Computed values

Task: estimate the PBEsol result for TiMoAlN (P-6m2, no. 187).
Answer: formation energy -0.83 eV/atom